DFT results

optB88-vdW//rev-vdW-DF2 run on atomic C adsorbed on Al/Sc-terminated Al3Sc(111) precovered with 13.8 N per nm², 1.16 nm² cell (remark: the same calculation in rev-vdW-DF2 missed its lab check on clean surfaces; the surface itself rearranges; the layer rearranges into a higher form than its reference, and a lower one may exist; an adsorbed atom has sunk below the surface; an adsorbed state may be short-lived; the layer has a lower arrangement that the search missed; the layer is metastable; the clean surface was searched harder than the layer) finished: adsorption energy relative to that on the clean surface (positive = destabilized) = 1.32 eV
r²SCAN-D4/SMD//B3LYP-D4 run on HF₂⁻ attack on a SiF₃-OSi(OH)F₂ cluster representing SiO₂ with Si–O bond rupture in aqueous medium, 3 additional explicit waters, etchant concentration 1 mol/L, associative mechanism, alternative to the lowest-energy path located (remark: this method missed its lab check; rough, as a constrained structure stands in for a saddle) finished: activation free energy at 25 °C (largest rise from the reactants or any earlier minimum) = 32.8 kJ mol⁻¹